First-principles data

[r2SCAN+rVV10] amorphous MoO3 with 4.1 OH per nm² (a model of molybdenum's native oxide), carrying the product of O-H* + Ru(C6H6)(chd) → O-Ru(C6H6)(chd·H)*, reaction Ru(C6H6)(chd·H)* + H2 → Ru(chd·H)(H2)* + C6H6, 1.46 nm² periodic slab model (remark: not checked against measurements; one patch of a glass that a learned potential made; the precursor's own reaction is doubtful): reaction energy between isolated reactants and isolated products = 0.86 eV
[HSE06-D3(BJ)//r2SCAN+rVV10] amorphous TiO2 with 4.1 OH per nm², reaction O-H* + Ru(EtCp)(dmpd) → O-Ru(EtCp)* + Hdmpd (Ru(EtCp)(dmpd) = (2,4-dimethylpentadienyl)(ethylcyclopentadienyl)ruthenium), 1.46 nm² cell (remark: not checked against measurements; one patch of a glass that a learned potential made): net reaction energy with reactants and products at infinite separation and the surface annealed = 0.22 eV
[transition-state theory on r2SCAN+rVV10] bare (110) face of tungsten, reaction MoO2Br2 → MoO2Br* + Br* at a full inhibitor layer of butanethiol (bound by BuSH → C4H9S* + ½ H2; 6.1 per nm²), surface cell area 1.48 nm², p = 10 Pa (remark: not checked against measurements; from a constrained structure, not a true saddle; the adsorbed precursor is ionized, so this holds only at about one per cell; the inhibitors move aside, over an unknown barrier; the top may be a constrained point on the way into the layer; with estimated vibrations): Arrhenius activation energy at 400 °C, relative to the adsorbed state = 2.69 eV, log10 of the pre-exponential factor for the reaction from the adsorbed state in s⁻¹ at 400 °C = 12.2, log10 of the rate constant from the adsorbed state in s⁻¹ at 400 °C = -8.0
[r2SCAN+rVV10] Si(100)-(2×1), with one NH2 and one H on each dimer, and every NH2 on the same side of the row, reaction [C4H9S]* + MoO2Cl2 → Cl* + [C4H9S]MoO2Cl at a full inhibitor layer of butanethiol (bound by BuSH + NH2* → C4H9S* + NH3; 3.4 per nm²), 1.18 nm² cell (remark: not checked against measurements; an unconfirmed saddle): transition-state energy relative to the separated reactants = 0.84 eV, ETS − EIS, with the adsorbed state as initial state (IS) = 1.25 eV
[transition-state theory on r2SCAN+rVV10] bare (110) face of molybdenum, H2 adsorbed on a full inhibitor layer of 2,2,6,6-tetramethyl-3,5-heptanedione (enol) (bound by Hthd → C11H19O2* + ½ H2; 1.3 per nm²), surface cell area 1.54 nm², p = 10 Pa (remark: this method missed its lab check on layers' densities and losses; a bond of the adsorbed molecule is much longer than in the gas): log10 θeq of the intact molecule at 250 °C, neglecting reactions = -5.0
[transition-state theory on optB88-vdW//r2SCAN+rVV10] bare (111) face of copper, reaction Hf(MeCp)2Me2 → C14H19Hf* + H* (by C-H scission; Hf(MeCp)2Me2 = dimethylbis(methylcyclopentadienyl)hafnium) at a full inhibitor layer of butanethiol (bound by BuSH → C4H9S* + ½ H2; 6.1 per nm²), less one molecule per cell,, surface cell area 1.48 nm², p = 10 Pa (remark: not checked against measurements; an unconfirmed saddle; with estimated vibrations): Arrhenius activation energy at 250 °C, relative to the adsorbed state = 2.96 eV, log10 of the rate constant from the adsorbed state in s⁻¹ at 250 °C = -14.4, log10 γ (γ = reaction probability per collision) at 250 °C = -25.1
[r2SCAN+rVV10] α-cristobalite SiO2(101) with 4.9 Cl per nm², MoCl5 adsorbed, 1.63 nm² cell: minimum Mo(molecule)–Cl(surface) distance = 3.36 Å, q_Bader of the adsorbed molecule = -0.01 e
[r2SCAN+rVV10] bare tetragonal W2N(001), β-Mo2N-type, reaction MoCl5 → MoCl3* + Cl* + Cl* (in which further bonds part too), 1.46 nm² periodic slab model (remark: the slab has a lower form): Mo–Cl separation at the saddle point for the bond that breaks = 3.08 Å, lower bound on the imaginary frequency along the reaction coordinate at the transition state = 105 1/cm, zero-point energy correction to the transition-state energy relative to the separated reactants = 0.03 eV
[transition-state theory on HSE06-D3(BJ)//r2SCAN+rVV10] β-Si3N4(0001) with 6.0 Si-H and 6.0 NH per nm², reaction Si-H* + Ru(dmbd)(CO)3 → Si-Ru(CO)3(dmbd·H)* (Ru(dmbd)(CO)3 = tricarbonyl(2,3-dimethylbutadiene)ruthenium), 1.50 nm² cell, gas at 10 Pa (remark: r2SCAN+rVV10 missed its lab check on sticking probabilities; the product can fall back, so it assumes a further step that takes 1 s; with estimated vibrations): log10 of the net turnover frequency in s⁻¹ at 150 °C, neglecting competing reactions = -19.0, log10 of the net turnover frequency in s⁻¹ at 250 °C, neglecting competing reactions = -18.1, log10 of the net turnover frequency in s⁻¹ at 350 °C, neglecting competing reactions = -17.4, log10 of the net turnover frequency in s⁻¹ at 450 °C, neglecting competing reactions = -16.9
[transition-state theory on r2SCAN+rVV10] amorphous HfO2 surface bearing 6.7 OH groups per nm², trichloro(cyclopentadienyl)hafnium adsorbed on a full inhibitor layer of aniline (bound by aniline + OH* → C6H6N* + H2O; 4.2 per nm²), less one molecule per cell,, surface cell area 1.19 nm², p = 10 Pa (remark: not checked against measurements; one patch of a glass that a learned potential made; with estimated vibrations): log10 θeq of the intact molecule at 250 °C, neglecting reactions = -7.2
[optB88-vdW//r2SCAN+rVV10] bare TiN(100), reaction C4H10N* + H2 → BuNH2 + H* at a full inhibitor layer of butylamine (bound by BuNH2 → C4H10N* + ½ H2; 5.6 per nm²), 1.78 nm² cell (remark: r2SCAN+rVV10 missed its lab check on layers' densities and losses): ETS − EIS, with the adsorbed state as initial state (IS) = 0.30 eV, transition-state energy relative to the separated reactants = 0.26 eV, reaction energy to the adsorbed products, relative to the separated reactants = -0.28 eV, reaction energy between isolated reactants and isolated products = 1.71 eV, net reaction energy with reactants and products at infinite separation and the surface annealed = 1.35 eV, gaseous product desorption energy = 1.99 eV
[optB88-vdW//r2SCAN+rVV10] bare (0001) face of ruthenium, reaction HfCp(NMe2)3 → Hf(C5H5)(NMe2)2* + NMe2* (HfCp(NMe2)3 = (cyclopentadienyl)tris(dimethylamido)hafnium) at a full inhibitor layer of butyl(dimethylamino)dimethylsilane (bound by SiMe2(nBu)(NMe2) → SiC8H20N* + ½ H2; 1.9 per nm²), 1.57 nm² periodic slab model (remark: not checked against measurements; a product has no bond to the surface, and might desorb; other bonds change too; the inhibitors move aside, over an unknown barrier): reaction energy to the adsorbed products, relative to the separated reactants = 0.23 eV